At the r2SCAN level, Rh₂MnIn in P4/mmm (all spins aligned parallel) shows a maximum site-projected spin moment of 3.905 μ_B.
According to PET-OMAD-S+D3(BJ) (machine-learned potential), Be₂Zn₃S₅ in R3m has a V/N of 17 Å³ per atom.
At the r2SCAN level, Zr₂Co₂Li in Immm (uniaxial strain ∥ [010]: -2%) shows a lattice parameter a of 4.121 Å, a lattice constant b of 5.160 Å, a cell length c of 7.285 Å, a crystallographic density D_x of 6.588 g/cm3, a mean nearest-neighbour (NN) spacing of 2.418 Å and a minimum distance from Zr to its nearest neighbors of 2.554 Å.
At the MS2 level, ordered IrAl₀.₅In₀.₅ in P3̄m1 (remark: doubtful: it includes the strain energy of another functional's geometry) shows an E_form of -0.4 eV atom⁻¹.
According to PBEsol, Ca₂Cu₃PdGe₂P₂ in C2 ((001) biaxial strain, ε = +0.8%) has a density of electronic states g(E) within roughly 0.2 eV on either side of the Fermi level of 0.265 states/eV per atom, a strain energy per atom of 0.958 meV per atom and an avg. in-plane stress (+ = tension) of 1.264 GPa.
At the r2SCAN level, CuGeSiP₃ in Cm ((100) biaxial strain, ε = -2.25%) shows a calculated VBM–CBM gap of 0.0 eV.
According to HSE06, Sc₅Co₄Pb in P4/mmm (remark: doubtful: it relaxed to a cell whose proportions differ from the given one's by over 8%) has a V/N of 18 Å³ per atom.
According to HSEsol, a sheet of ScGeBiTe4 (+0.5% biaxial strain in its plane) (remark: doubtful) has an ionisation energy of 6.2 eV.
According to PET-OMat-S (machine-learned potential), Ni₂PSb₂Cl in P2₁ (remark: without LO-TO splitting) has a highest phonon wavenumber at q = 0 (without LO–TO splitting) of 318 cm^-1.
At the HSE12s level, TiTa₂NiSi₄ in Pmm2 (under 3 GPa) shows a density of electronic states g(E) within roughly 0.2 eV on either side of the Fermi level of 0.465 states/eV per atom.
At the MACE-MPA-0 (machine-learned potential) level, Ta2CN in P4/mmm shows an E_form of -0.8 eV atom⁻¹.
According to LDA, a sheet of VOCl (+2.4% biaxial strain in its plane) has an E_vac − E_F of 5.4 eV.
According to PBEsol, BaSrIn4O8 in Pm (at 12 GPa) has a calculated VBM–CBM gap of 2.3 eV.
According to rVV10, HfPt₂Se₅Te in P3m1 has a V/N of 24 Å³ per atom.
According to PBEsol, Zr₃AlN in Cmcm ((010) biaxial strain, ε = +1.6%) has a V/N of 17 Å³ per atom.
At the r2SCAN level, Pd₄Sn₂BiSb in F222 shows a density of electronic states g(E) within roughly 0.2 eV on either side of the Fermi level of 0.462 states/eV per atom.